Calculated properties

## I8In2Sr (C2/m, monoclinic)
HSE06 results
theoretical bandgap: 2.58 eV

## willemite-type zinc germanate, interstitial hydrogen (H_i)
r2SCAN, against HSE06's band edges results
ΔE_form(H_i, q = +1, EF = E_VBM) for a H2 gas reservoir: -2.21 eV

## stannous sulfate (011) surface (Pnma, orthorhombic)
r2SCAN+rVV10 results
remark: the crystal distorts in a learned potential
ionization energy (IE) calculated with a semilocal XC functional: 6.52 eV
electron affinity Eea calculated with a semilocal XC functional: 2.08 eV

## P3Sc4 (I-43d, cubic)
r²SCAN results
cell volume per atom: 17.8 A^3/atom